First-principles data

Br5Ca2Cs3I2 (I4/mmm, no. 139) by r2SCAN+rVV10 => electron effective mass 0.73 m_0
inverse perovskite GeOSr3 (Pnma, no. 62) by r2SCAN+rVV10 => electron effective mass 0.25 m_0
RbGdW2O8 (C2/c) by r2SCAN meta-GGA => electron effective mass 4.00 m_0
CCa2Cl2N2 (C2/m, no. 12) by r2SCAN meta-GGA => electron effective mass 1.50 m_0